DFT results

When Ba2HfFeO6 (space group Fm-3m, #225) is calculated with r2SCAN, the DOS near EF (about ±0.4 eV) is 0.158 states/eV per atom, the spin polarization ratio near the Fermi energy is 98.18 % and the largest on-site spin moment is 3.481 μB. We ran PBEsol on Na substituting for Ti in MoSi2-type Ti2Pd (space group I4/mmm) (1 in 18) and found that its DOS near EF (about ±0.4 eV) is 0.885 states/eV per atom. When a neutral bismuth antisite on the tin site in Hf4SnC2Bi (space group P-6m2, #187) (32-atom cell) is calculated with HSE06, the DOS near EF (about ±0.4 eV) is 0.342 states/eV per atom. We ran BEEF-vdW on scandium replacing niobium in Ta2NbW5 (space group P-4m2, #115) (1 in 4) and found that its DOS near EF (about ±0.4 eV) is 0.653 states/eV per atom. We ran HSE06 on Sr substituting for Np in NpH3 (space group P-3m1) (1 in 12) and found that its DOS near EF (about ±0.4 eV) is 0.121 states/eV per atom, its spin polarization ratio near the Fermi energy is -22.09 %, its net spin magnetic moment per cell is 4.696 μB and its largest on-site spin moment is 3.050 μB. We ran r²SCAN+SOC on a neutral indium interstitial in Sr8In2P (space group P-1, #2) (33-atom cell) and found that its DOS near EF (about ±0.4 eV) is 0.768 states/eV per atom. When ZrMnZn2Cu2 (space group Imm2) is calculated with HSE06, the DOS near EF (about ±0.4 eV) is 0.424 states/eV per atom, the spin polarization ratio near the Fermi energy is -73.50 % and the largest on-site spin moment is 4.257 μB. When a neutral palladium monovacancy (9-fold site) in SrPd2Bi2 (space group P-1, #2) (30-atom cell) is calculated with HSE06, the DOS near EF (about ±0.4 eV) is 0.412 states/eV per atom. When indium replacing silicon in YAu2Si2 (space group I4/mmm, #139) (1 in 10) is calculated with HSE12, the DOS near EF (about ±0.4 eV) is 0.207 states/eV per atom. When Mn2Ni3Ge (space group R-3m, #166) is calculated with PBEsol+SOC, the DOS near EF (about ±0.4 eV) is 0.681 states/eV per atom, the largest on-site spin moment is 3.619 μB and the magnitude of the largest atomic orbital magnetic moment is 0.020 μB. When BaSn3 (space group I4/mmm, #139) is calculated with WC, the DOS near EF (about ±0.4 eV) is 0.491 states/eV per atom. We ran optB88-vdW on Mg6ZnAl (space group C2/m) and found that its DOS near EF (about ±0.4 eV) is 0.374 states/eV per atom. We ran r²SCAN+rVV10 on aluminum replacing cobalt in La3CoBi (space group R-3m, #166) (1 in 7) and found that its DOS near EF (about ±0.4 eV) is 0.836 states/eV per atom. We ran r2SCAN on TiW2NbSe8 (space group P-6m2, #187) and found that its DOS near EF (about ±0.4 eV) is 0.325 states/eV per atom. When Ag5F6 (space group C2/m, #12) is calculated with HSE06, the DOS near EF (about ±0.4 eV) is 0.281 states/eV per atom. When BaAg2VSe4 (space group I222, #23) is calculated with PBEsol, the DOS near EF (about ±0.4 eV) is 0.342 states/eV per atom, the spin polarization ratio near the Fermi energy is 86.91 % and the largest on-site spin moment is 1.086 μB. When gold replacing silver in Ba2AgZn3 (space group Fmmm, #69) (1 in 4) is calculated with mBEEF, the DOS near EF (about ±0.4 eV) is 0.703 states/eV per atom. When Zn substituting for Ge (6-fold site) in Ta10Ge7 (space group P-31m) (1 in 14) is calculated with r2SCAN, the DOS near EF (about ±0.4 eV) is 0.432 states/eV per atom. We ran LDA on hafnium replacing titanium in TiPtCu4 (space group F-43m, #216) (1 in 4) and found that its DOS near EF (about ±0.4 eV) is 0.485 states/eV per atom. We ran PBEsol on a neutral nickel interstitial in MgNi6Ga8 (space group R-3, #148) (30-atom cell) and found that its DOS near EF (about ±0.4 eV) is 0.359 states/eV per atom. We ran HSE06 on AgSn2 (space group I4/mmm, #139) and found that its DOS near EF (about ±0.4 eV) is 0.356 states/eV per atom. We ran SOGGA11 on Pt5SSe4Te5 (space group P3m1) and found that its DOS near EF (about ±0.4 eV) is 0.404 states/eV per atom. We ran r²SCAN+SOC on mercury replacing indium in Mg2La3In (space group C2/m, #12) (1 in 4) and found that its DOS near EF (about ±0.4 eV) is 0.935 states/eV per atom. When the (001) surface of Sr2Pd (space group Pnma) (9.6 Å film) is calculated with LDA, the DOS near EF (about ±0.4 eV) is 0.530 states/eV per atom.